Computed values

Task: estimate the HSE06 (relaxed in HSE06) result for N occupying the oxygen site in amorphous 5:1:6 In-Ga-Zn oxide (remark: a learned potential made the glass; not checked against measurements, and a related check on crystals missed).
Answer: intersite standard deviation of the energy change on filling the oxygen vacancy (per ½N₂ consumed, vacant site charge 0, filled site charge -1, ε_F at the CBM) 0.35 eV and intersite standard deviation of the energy change on filling the oxygen vacancy (per ½N₂ consumed, vacant site charge +2, filled site charge -1, ε_F at the CBM) 0.59 eV

Q: What does transition-state theory on r2SCAN+rVV10 give for bis(ethylcyclopentadienyl)ruthenium adsorbed on a full inhibitor layer of aniline (bound by aniline → C6H6N* + ½ H2; 2.0 per nm²) on bare W(110) (1.48 nm² cell, gas at 10 Pa) (remark: not checked against measurements; with estimated vibrations)?
A: The log10 of the fractional coverage of physisorbed or chemisorbed intact molecules in equilibrium with the gas at 250 °C, not counting reactions is -4.5.

Task: estimate the HSE06//r2SCAN+rVV10 result for the reaction N(surface) + 3/2 Cl2(g) → 3 Cl(surface) + 1/2 N2(g) on reconstruction of the clean β-phase Si₃N₄ (0001) face, with 1.3 N removed per nm² and 3 Cl put in place of each (periodic surface cell, 1.50 nm² in area) (remark: not checked against measurements; a rebuilt layer, which a real surface needn't reach; its edge-sharing tetrahedra may be unusually reactive).
Answer: mean differential reaction energy over the range from zero to this coverage -8.82 eV

Q: What does r2SCAN+rVV10//rev-vdW-DF2 give for the reaction Ti(CH3C(CH2)CH3)(N(CH3)2)2Cl* → Ti(N(CH3)2)2Cl* + CH3C(CH2)CH3* on Al-terminated Al3Ti(110) (remark: this method puts whole depositions too far uphill)?
A: The reaction energy at infinite separation of the adsorbed species is -0.38 eV.

Task: estimate the r2SCAN+rVV10 result for an unsupported 5-cation-layer (111) slab cleaved from ferroelectric o-HfO₂ (Pca21) (top and bottom surfaces each with 1 adsorbed HCl per 45 Å² cell, polar direction c) (remark: not checked against measurements).
Answer: separation of cation layers 1 and 2 (layer 1 at the face with positive polarization charge) 2.958 angstrom, separation of cation layers 2 and 3 (layer 1 at the face with positive polarization charge) 2.959 angstrom, separation of cation layers 3 and 4 (layer 1 at the face with positive polarization charge) 2.970 angstrom and separation of cation layers 4 and 5 (layer 1 at the face with positive polarization charge) 2.951 angstrom

Q: What does ωB97X-D3(BJ) give for gaseous Sn(allyl)Cl3⁻ (doublet, in loosely held pieces, anion of: (allyl)trichlorotin)?
A: The net Hirshfeld charge on the Sn atom is 0.20 e, the least positive Hirshfeld partial charge among the chlorine atoms is -0.39 e, the most positive chlorine Hirshfeld atomic charge is -0.35 e, the spin population (Hirshfeld) of the tin atom is 0.01, the least positive Hirshfeld spin population of any chlorine atom is 0.00 and the highest Hirshfeld spin population among the chlorine atoms is 0.01.

Q: What does r2SCAN meta-GGA give for an O atom (bonded to 3 In and 1 Zn; 3.53 Å from the defect) at an O vacancy (charge +2; the missing O was bonded to 3 In and 1 Zn; nearest metals Zn at 2.1 Å, In at 2.5 Å, In at 2.8 Å, In at 2.9 Å and Zn at 3.2 Å) in amorphous In-Ga-Zn oxide (In:Ga:Zn = 5:1:3) (remark: not checked against measurements; a learned potential made the glass; includes a lasting rearrangement of the glass; without the cell's charged background, about 0.2 eV higher per unit of positive charge; with the core hole its sign may differ)?
A: The initial-state contribution to the O 1s binding energy shift from the average over O atoms in the defect-free film is 0.25 eV and the initial-state oxygen 1s core-electron binding energy minus that of the same atom without the defect is -0.17 eV.

Q: What does r2SCAN+rVV10 give for HF adsorbed on a bare In₀.₅Ga₀.₅As(110) slab (adsorbed as the whole molecule, 0.69 per square nanometre) (remark: this method missed its lab check; the alloy is an ordered stand-in)?
A: The adsorption energy (negative if bound) is -0.63 eV.